DFT results

[r2SCAN+rVV10] MgHg3O4 in P-1: calculated smallest direct gap = 1.29 eV
[r²SCAN] BeRbSb in P63/mmc, #194: calculated smallest direct gap = 0.44 eV
[HSE06] CoBa2As2 in Ibam, #72: calculated smallest direct gap = 1.39 eV
[r²SCAN] NbTiScO6 in P-421m, #113, NSP calculation: calculated smallest direct gap = 2.76 eV
[r²SCAN] Zn2CaO3 in Pmn21, #31: calculated smallest direct gap = 2.21 eV
[r2SCAN+rVV10] SnOS in P2/m, #10: calculated smallest direct gap = 0.83 eV
[HSE06] YLa2B3N6 in P-1, #2: calculated smallest direct gap = 3.45 eV
[r²SCAN] AgNaSiF6 in Pnma, #62: calculated smallest direct gap = 3.91 eV